DFT-r2SCAN predicts that Li5Zn2Ni3In5O15 in C2 has a bulk modulus of 145 GPa.

DFT-r2SCAN predicts that BaTiSb in P4/nmm has a bulk modulus of 24 GPa.

DFT-r2SCAN predicts that Sc8O7N in Fm-3m has a bulk modulus of 191 GPa.

DFT-r2SCAN gives Li2CuVSe2S2 in P2 a bulk modulus of 17 GPa.